DFT results

Q: What does GGA-PBEsol give for orthorhombic BaCaAuAg [#38]?
A: The lowest optical phonon at the zone centre (negative if imaginary) is 52.12 cm⁻¹, the electron-phonon coupling constant λ is 0.306 and the electrons' mean free path at 300 K is 7.966 nm.

Q: What does r²SCAN give for monoclinic Mg4CdZnSe6 [#10]?
A: The lowest optical phonon at the zone centre (negative if imaginary) is 45.13 cm⁻¹.

Task: estimate the PBE0 result for delafossite CuInO2 [#166].
Answer: lowest optical phonon at the zone centre (negative if imaginary) 126.2 cm⁻¹

Q: What does PET-OMAD-S+D3(BJ) (machine-learned potential) give for monoclinic ordered Ba0.75Sr0.25C2 [#5] (strained +5.4% in shear between [100] and [010])?
A: The lowest optical phonon at the zone centre (negative if imaginary) is 41.23 cm⁻¹.